Calculations on Fe2InCrS6 in C2/c (transition: Néel) with r²SCAN fit to orders yield a Curie-Weiss temperature by the fit to orders of -964 K.

With r²SCAN+U fit to orders, we obtain for NiMnAc2O6 in Fm-3m (transition: Curie) a Curie-Weiss temperature by the fit to orders of 461 K, a magnon bandwidth by the fit to orders of 265 meV and a spin-wave stiffness by the fit to orders of 184 meV Å².

Calculations on V2Cr3Li3S8 in #164 (transition: Curie) with r²SCAN+rVV10 fit to orders yield a Curie-Weiss temperature by the fit to orders of -320 K, a magnon bandwidth by the fit to orders of 229 meV and a spin-wave stiffness by the fit to orders of 176 meV Å².

With r²SCAN+rVV10 fit to orders, we obtain for alpha-MnTe in P63/mmc (transition: Néel) a Curie-Weiss temperature by the fit to orders of -802 K, a magnon bandwidth by the fit to orders of 63 meV and a magnon speed by the fit to orders of 31.0 km/s. When it is measured, the Curie-Weiss temperature is -690 K (hexagonal, polycrystal, magnetic susceptibility).

Calculations on MnNaF3 in #160 (transition: Néel) with r²SCAN+U fit to orders yield a Curie-Weiss temperature by the fit to orders of -115 K. In experiments on MnNaF3 (distorted perovskite, Pnma), the Curie-Weiss temperature is -117 K (from high-temperature susceptibility).

Calculations on LiCrTcO4 in Cmc21 (transition: Néel) with r²SCAN+U fit to orders yield a Curie-Weiss temperature by the fit to orders of -416 K.

With r²SCAN+U fit to orders, we obtain for TiMnO2F2 in #109 (transition: Néel) a Curie-Weiss temperature by the fit to orders of -14 K.

With r²SCAN+U fit to orders, we obtain for Cr2MgK4F11 in #15 (transition: Néel) a Curie-Weiss temperature by the fit to orders of 123 K.

With r²SCAN+rVV10 fit to orders, we obtain for MnSnO4H in #9 (transition: Néel) a Curie-Weiss temperature by the fit to orders of -50 K, a magnon bandwidth by the fit to orders of 8 meV and a magnon speed by the fit to orders of 2.8 km/s.

Calculations on InFeMgS4 in #74 (transition: Néel) with r²SCAN fit to orders yield a Curie-Weiss temperature by the fit to orders of -559 K.

With r²SCAN+U fit to orders, we obtain for CrCs3F5 in #127 (transition: Curie) a Curie-Weiss temperature by the fit to orders of 100 K and a magnon bandwidth by the fit to orders of 26 meV.

Calculations on Co2PO4F in #141 (transition: Néel) with r²SCAN+U fit to orders yield a Curie-Weiss temperature by the fit to orders of -41 K, a magnon bandwidth by the fit to orders of 13 meV and a magnon speed by the fit to orders of 4.2 km/s. In the lab, Co2PO4F (phase not stated) shows a Curie-Weiss temperature of -53 K (Curie-Weiss fit above about 100 K, magnetic susceptibility).

With r²SCAN+U fit to orders, we obtain for orthorhombic CrLaO3 (transition: Néel) a Curie-Weiss temperature by the fit to orders of -271 K, a magnon bandwidth by the fit to orders of 43 meV and a magnon speed by the fit to orders of 14.9 km/s. In the lab, it shows a Curie-Weiss temperature of -600 K.

With r²SCAN+U fit to orders, we obtain for Cd2Mn3O8 in C2/m (transition: Curie) a Curie-Weiss temperature by the fit to orders of 94 K, a magnon bandwidth by the fit to orders of 28 meV and a spin-wave stiffness by the fit to orders of 14 meV Å².

With r²SCAN+U fit to orders, we obtain for Mo3YO6 in #146 (transition: Curie) a Curie-Weiss temperature by the fit to orders of -517 K, a magnon bandwidth by the fit to orders of 102 meV and a spin-wave stiffness by the fit to orders of 184 meV Å².

Calculations on perovskite NiKF3 (transition: Néel) with r²SCAN+rVV10 fit to orders yield a Curie-Weiss temperature by the fit to orders of -491 K, a magnon bandwidth by the fit to orders of 115 meV and a magnon speed by the fit to orders of 39.8 km/s. In the lab, it shows a Curie-Weiss temperature of -851 K (fit above 650 K).

With r²SCAN+rVV10 fit to orders, we obtain for antifluorite ReK2Br6 in #225 (transition: Néel) a Curie-Weiss temperature by the fit to orders of -125 K, a magnon bandwidth by the fit to orders of 14 meV and a magnon speed by the fit to orders of 11.2 km/s. In experiments on it, the Curie-Weiss temperature is -80 K.

Calculations on Ni7O8 in #225 (transition: Néel) with r²SCAN+U fit to orders yield a Curie-Weiss temperature by the fit to orders of -418 K, a magnon bandwidth by the fit to orders of 114 meV and a magnon speed by the fit to orders of 38.8 km/s.